We ran r2SCAN+rVV10 on USr2Rb2S6 (C2/m, No. 12) and found that its U–S nearest-neighbor distance is 2.57 Å, its Sr–S nearest-neighbor distance is 2.96 Å and its Rb–S nearest-neighbor distance is 3.31 Å.
We ran r2SCAN+rVV10 on AlIn2KCl6 (P-3m1, No. 164) and found that its Al–Cl nearest-neighbor distance is 2.34 Å, its In–Cl nearest-neighbor distance is 3.03 Å and its K–Cl nearest-neighbor distance is 3.10 Å.
When Zn2Pt4Y3 (C2/m, No. 12) is calculated with r²SCAN, the Pt–Zn nearest-neighbor distance is 2.52 Å and the Y–Pt nearest-neighbor distance is 2.90 Å.
We ran r2SCAN+U on PuInRb2Cl6 (P21/c, No. 14) and found that its Pu–Cl nearest-neighbor distance is 2.72 Å, its In–Cl nearest-neighbor distance is 3.12 Å and its Rb–Cl nearest-neighbor distance is 3.28 Å.
We ran r²SCAN on AmI3O9 (P21/c, No. 14) and found that its I–O nearest-neighbor distance is 1.80 Å and its Am–O nearest-neighbor distance is 2.33 Å.
When InZr2Sc3 (Pmc21, No. 26) is calculated with r²SCAN, the Sc–In nearest-neighbor distance is 3.08 Å, the Sc–Zr nearest-neighbor distance is 3.09 Å and the Zr–Zr nearest-neighbor distance is 3.14 Å.
We ran r2SCAN+rVV10 on U2LaRb3Te6 (C2/m, No. 12) and found that its U–Te nearest-neighbor distance is 3.19 Å, its La–Te nearest-neighbor distance is 3.24 Å and its Rb–Te nearest-neighbor distance is 3.62 Å.
We ran r²SCAN on Be4Pt5Ti (P4/mmm, No. 123) and found that its Pt–Be nearest-neighbor distance is 2.43 Å and its Ti–Pt nearest-neighbor distance is 2.79 Å.